Computed values

Mn2FeNi (P4/mmm) by r²SCAN => volume 12.8 Å³ per atom